First-principles data

Task: estimate the LAK ΔSCF on r2SCAN geometries result for an O atom (neighbours Ga at 1.80 Å (which has 4 O), Ga at 1.97 Å (5 O), Zn at 2.03 Å (4 O), Zn at 2.49 Å (5 O); 2.17 Å from the defect) at an O vacancy (charge +2; the missing O was bonded to 2 Ga and 2 Zn; nearest metals Ga at 2.1 Å, Zn at 2.2 Å, Zn at 2.5 Å, Ga at 2.6 Å and Ga at 3.4 Å) in amorphous indium gallium zinc oxide with an atomic ratio of In:Ga:Zn = 1:2:1 (remark: not checked against measurements; a learned potential made the glass; without the cell's charged background, about 0.2 eV higher per unit of positive charge).
Answer: core-level O 1s binding-energy shift (relative to its element's mean in the defect-free film) 0.43 eV

Task: estimate the transition-state theory on RPBE with r2SCAN+rVV10's prefactor result for a single Fe adatom at a close-packed step of Au(100) (remark: the same calculation in r2SCAN+rVV10 missed its lab check on barriers; the prefactor is assumed, and may be tenfold off; only a scale, as the barrier is under 3 kT).
Answer: rate per path of descending the step by exchange (250 °C) 2.8e+11 s⁻¹ and rate per path of descending the step by exchange (400 °C) 5.3e+11 s⁻¹

Q: What does rev-vdW-DF2 give for CH$_3$OH adsorbed on Ru(10$\bar{1}$5) already carrying 8.9 O adatoms per square nanometre (1.35 nm² cell) (remark: this method missed its lab check on clean surfaces; the search may have missed a lower arrangement of the layer)?
A: The adsorption energy (negative if bound) is -1.11 eV and the change in adsorption energy from the clean surface (positive if weaker) is -0.09 eV.

Q: What does BEEF-vdW on rev-vdW-DF2 geometries give for an ordered monolayer of the carboxylic acid C12H24O2 (R-COOH → RCOO* + H*, R = undecyl, H* on a surface anion) on bare rutile SnO2(110) (3.11 molecules per nm², 2 per cell) (remark: not checked against measurements; sensitive to the slab's thickness)?
A: The reaction energy per molecule (from the uncoated surface and the gas, negative if favourable) is -2.70 eV.

Task: estimate the r2SCAN result for the vacancy-P pair (Va$_\text{Ge}$–P$_\text{Si}$) in zinc-blende Si$_{0.5}$Ge$_{0.5}$ in F$\bar{4}$3m (an ordered alloy, net spin 0 μB at charge -1 and 1 μB at charge -2) (remark: the same atoms are lower as another defect; one charge would lose its carrier to a band; such energies were too low in their lab check).
Answer: vertical photoionization energy (electron release from charge -2) 0.08 eV and vertical emission energy if radiative (hole capture at charge -2) 0.70 eV

Task: estimate the LAK with a full core hole on r2SCAN geometries result for the mean spectrum of 8 random O atoms in amorphous In-Ga oxide (In:Ga = 1:2) (defect-free, quenched sample 4, 1 eV broadening, energy scale calibrated to ZnO's measured peak) (remark: such values missed their lab check; a learned potential made the glass).
Answer: onset of the O K-edge absorption (where the cross-section reaches 0.25 Mb) 532.24 eV, centroid of the O K-edge absorption (over 528 to 548 eV) 538.60 eV and peak energy of the O K-edge absorption (the only peak) 533.9 eV

Q: What does PBEsol on r2SCAN geometries give for Ga migration by the interstitial mechanism in WC in P-6m2 (remark: not checked against measurements)?
A: The migration barrier (within the (001) plane) is 1.89 eV, the upper bound on the migration barrier (in all three dimensions) is 5.59 eV and the solution energy at the highest saddle (against bulk Ga) is 9.94 eV.

Task: estimate the r2SCAN with semicore states result for an O atom (bonded to 2 Ga and 1 Zn at 1.80 to 2.17 Å) in amorphous Ga-Zn oxide (Ga:Zn = 2:1) (defect-free, quenched sample 5) (remark: such values missed their lab check; a learned potential made the glass).
Answer: quadrupole coupling C_Q of ¹⁷O 4.02 MHz

Q: What does r2SCAN on r2SCAN+rVV10 geometries give for one HF molecule in GeSe$_2$ with an amorphous structure (remark: not checked against measurements; a learned potential made the glass)?
A: The solution energy at the lowest site (from the free gas, negative if bound, median over 5 cells) is -0.34 eV.

Q: What does RPBE on r2SCAN geometries give for a substitutional K impurity at the Ti site in RuTi in Pm$\bar{3}$m (remark: not checked against measurements; may not be converged with the cell's size)?
A: The solution energy (against bulk K and bulk Ti) is 6.71 eV.

Task: estimate the harmonic transition-state theory on optB88-vdW//rev-vdW-DF2 result for the CH$_3$CCH* → CH$_3$CC* + H* step on the (001) face of Al/Cu-terminated η2-CuAl, indexed with b < c < a (remark: the same calculation in rev-vdW-DF2 missed its lab check on barriers).
Answer: log10 of the forward rate constant in s⁻¹ (200 °C) -3.1, log10 of the forward rate constant in s⁻¹ (300 °C) -0.2, log10 of the forward rate constant in s⁻¹ (400 °C) 1.8, log10 of the backward rate constant in s⁻¹ (300 °C, per site at unit coverages) 4.3 and log10 of the reaction probability per collision from the gas (300 °C) -0.1

Task: estimate the ωB97M-V/SMD//B3LYP-D4 result for the wet chemical oxidation of the Ge-Si bond in SiGe (cluster model GeH$_2$(SiH$_3$)-SiH$_3$) by aqueous H$_2$O$_2$ (4 further explicit waters, etchant at 1 mol/L, multistep oxidation) (remark: this method missed its lab check; no saddle was found, so a constrained structure stands in for it).
Answer: Gibbs energy of the first transition state relative to the separated reactants (Si-O forms, 25 °C) 104.7 kJ/mol